When the As_P defect (site 5 of 8) in monoclinic ordered In0.875Ga0.125P (Cm, no. 8) (1/16 substitution) is calculated with HSE, the substitution energy is 0.0 eV.
When Mg substituting for Al in Sc2InAlN4 (Cmmm) (1 in 6) is calculated with optB86b-vdW (remark: doubtful: it includes the strain energy of another functional's geometry), the substitution energy is 1.2 eV.
We ran vdW-DF2 on the S_F defect (site 2 of 3) in orthorhombic Ba2F5 (Ibam, no. 72) (1/20 substitution) (remark: doubtful: it includes the strain energy of another functional's geometry) and found that its substitution energy is -1.1 eV.
When the Lu_Sc defect in cubic Zn4ScCa (F-43m, no. 216) (1/4 substitution) is calculated with GGA-PBEsol, the substitution energy is 0.0 eV.
We ran r²SCAN on the Hf_Cd defect in stannite CdCu2SiTe4 (I-42m, no. 121) (1/4 substitution) and found that its substitution energy is 1.1 eV.
When the Mo_Ti defect (site 2 of 2) in triclinic Ti3Zr4N7 (P-1, no. 2) (1/6 substitution) is calculated with r²SCAN, the substitution energy is 3.0 eV.
We ran r2SCAN+rVV10 on the Mo_Ru defect in monoclinic CoRu2Sc3 (C2/m, no. 12) (1/8 substitution) (remark: doubtful: it includes the strain energy of another functional's geometry) and found that its substitution energy is 2.3 eV.
We ran r²SCAN on Fe substituting for Ni (site 3 of 4) in CaY3Ni8 (Cm) (1 in 24) and found that its substitution energy is 0.7 eV.
We ran HSE on the W_Sb defect in monoclinic Y4SbAsSe2 (P2/m, no. 10) (1/4 substitution) and found that its substitution energy is 6.7 eV.
We ran r²SCAN on the Ni_Ga defect in hexagonal GaInO3 (1/8 substitution) and found that its substitution energy is 3.7 eV.
When V substituting for Cr in K2MgH4Cr2O10 (P-1) (1 in 6) is calculated with HSE, the substitution energy is -1.0 eV.
When the Bi_Sc defect (next to 3 Si and 3 Te) in rhombohedral Sc8Si3Te4Se (R-3m, no. 166) (1/16 substitution) is calculated with GGA-PBEsol, the substitution energy is 2.7 eV.
When the Zn_Nb defect in A15 Nb3Ge (Pm-3n, no. 223) (1/24 substitution) is calculated with r²SCAN, the substitution energy is 0.4 eV.
We ran GGA-PBEsol on B substituting for Ga in In3GaN4 (P-4m2) (1 in 8) and found that its substitution energy is 1.1 eV.
We ran GGA-PBEsol on the Re_Si defect in tetragonal HfCo2Si2 (I4/mmm, no. 139) (1/10 substitution) and found that its substitution energy is 3.5 eV.
When the Sn_Al defect in monoclinic ordered Sc0.5Ga0.25Al0.25N (P2/m, no. 10) (1/4 substitution) is calculated with GGA-PBEsol, the substitution energy is 4.0 eV.
When the Sb_Se defect (site 1 of 4) in rhombohedral Ga2Zn3Se6 (R3, no. 146) (1/18 substitution) is calculated with r²SCAN, the substitution energy is 2.5 eV.
We ran GGA-PBEsol on the In_Ge defect (next to 2 Ir and 2 Ni) in orthorhombic IrNi3La2Ge4 (Cmm2, no. 35) (1/12 substitution) and found that its substitution energy is 1.0 eV.
When the Ga_Hg defect in trigonal ordered Cs0.5Rb0.5Cd0.5Hg0.5Sb (P3m1, no. 156) (1/4 substitution) is calculated with HSE (remark: doubtful: it includes the strain energy of another functional's geometry), the substitution energy is 0.6 eV.
When the Sn_Ge defect in triclinic La6SiGe2Se3 (P-1, no. 2) (1/6 substitution) is calculated with optB88-vdW (remark: doubtful: it includes the strain energy of another functional's geometry), the substitution energy is 0.6 eV.
We ran r2SCAN+SOC on the Ta_Y defect (next to 12 Cu, 1 Ga and 3 Y) in monoclinic GaCu8Y3 (Cm, no. 8) (1/9 substitution) (remark: doubtful: it includes the strain energy of another functional's geometry) and found that its substitution energy is 1.9 eV.
When the Mg_Ca defect in trigonal ordered Ba0.5Ca0.5PtGa (P-3m1, no. 164) (1/4 substitution) is calculated with r²SCAN, the substitution energy is 0.6 eV.
We ran LDA on the Sn_Pt defect in A15 PtCr3 (1/8 substitution) (remark: doubtful: it includes the strain energy of another functional's geometry) and found that its substitution energy is 0.9 eV.
When the Cl_S defect (next to 3 Mo) in orthorhombic Mo3NbS4Se4 (Pmm2, no. 25) (1/16 substitution) is calculated with rVV10, the substitution energy is 0.2 eV.
We ran PET-OMAD-S (machine-learned potential) on the Al_Cd defect in triclinic Sn3CdPb2S6 (P-1, no. 2) (1/4 substitution) and found that its substitution energy is -0.5 eV.
We ran r2SCAN+rVV10 on the Ge_As defect (site 1 of 4) in rhombohedral In4CdAs4Se (R3m, no. 160) (1/16 substitution) and found that its substitution energy is 1.5 eV.
When the Ge_C defect in GaNb2C MAX phase (1/8 substitution) is calculated with LDA (remark: doubtful: it includes the strain energy of another functional's geometry), the substitution energy is 4.0 eV.
When the Ru_Al defect in delafossite AlAgO2 (R-3m, no. 166) (1/7 substitution) is calculated with revTPSS (remark: doubtful: it includes the strain energy of another functional's geometry), the substitution energy is 6.4 eV.
We ran TM on the Se_O defect (site 3 of 4) in monoclinic Y5Ge2O12 (C2/m, no. 12) (1/24 substitution) (remark: doubtful: it includes the strain energy of another functional's geometry) and found that its substitution energy is 2.4 eV.
We ran HSE on Hg substituting for Zn in Ba3Zn2Sn2 (C2/m) (1 in 8) and found that its substitution energy is -0.6 eV.
When the Zn_V defect in cubic CoV3 (Pm-3n, no. 223) (1/24 substitution) is calculated with HSE, the substitution energy is 1.0 eV.
We ran HSE on the Pb_Sc defect (site 2 of 2) in monoclinic AlIn2Sc4N7 (C2/m, no. 12) (1/8 substitution) (remark: doubtful: it includes the strain energy of another functional's geometry) and found that its substitution energy is 8.1 eV.